PBEsol run on Ge3Mo2Si5V2 [Amm2], Hf dopant on a vanadium site (Hf_V) (next to 3 Ge and 7 Si), site fraction 1/6 finished: substitution energy = 0.4 eV
PBEsol+U run on Mg2Se3TeZn2 [Cm], Sb dopant on a Se site (Sb_Se) (next to 1 Mg and 3 Zn), site fraction 1/12 finished: net spin moment of the cell = 0.994 μB, largest spin moment on one atom = 0.214 μB
PET-OMat-S+D3(BJ) (machine-learned potential) run on RbPt2S3 [R-3m] finished: elastic constant C44 = 10.60 GPa, highest zone-centre vibration of the computed cell = 344.8 cm⁻¹, Poisson's ratio (Hill average) = 0.285, longitudinal speed of sound in a polycrystal = 2.994 km/s, transverse speed of sound in a polycrystal = 1.642 km/s, elastic Debye temperature = 190.1 K
PET-MAD-S 1.6 (machine-learned potential) run on Cu2Ga3La [P6/mmm], neutral Cu vacancy defect (Vac_Cu), 36-atom simulation cell, with respect to the elemental phases finished: formation energy = 0.2 eV
r2SCAN run on STe3Zn4 [I-42m], (100)-oriented surface, slab thickness = 5.9 Å finished: electron affinity = 4.1 eV
MS-B86bl run on Sr2OTe [Cmcm], (110) surface, 4.1 Å film (remark: doubtful: it includes the strain energy of another functional's geometry) finished: surface energy = 0.4 J/m²
HSE06 run on AlCo3NbRh3 [Amm2] finished: calculated band gap = 0.0 eV
PBEsol run on wurtzite-derived Mg2SbN3 [Cmc21] finished: formation energy = -0.4 eV per atom